The point defect Hᵢ in zirconium silicate [I4₁/amd] (charge 0, spin 1/2, about C1 symmetry) was studied in HSE06 hybrid DFT (remark: this charge is never the stable one), where its total hydrogen spin population equals 0.02 electrons, its total oxygen spin population equals 0.21 electrons, its total silicon spin population equals 0.02 electrons and its total zirconium spin population equals 0.75 electrons.

The Hᵢ–Ti_Hf center in ferroelectric orthorhombic hafnium oxide (charge 0, spin 1/2, about C1 symmetry) was studied in PBEsol on HSE06 geometries (remark: the electron may be partly the host's own), where its total hydrogen spin population equals 0.01 electrons, its total hafnium spin population equals 0.04 electrons, its total oxygen spin population equals 0.10 electrons and its total titanium spin population equals 0.85 electrons.

W on Hf's site next to interstitial H in HfZrO4 [Pc] (polar orthorhombic phase, Hf and Zr in alternate (001) planes, charge 0, spin 1/2, about C1 symmetry) was studied in HSE06 hybrid DFT, where its total hydrogen spin population equals -0.01 electrons, its total hafnium spin population equals 0.01 electrons, its total oxygen spin population equals 0.18 electrons, its total tungsten spin population equals 0.80 electrons and its total zirconium spin population equals 0.03 electrons.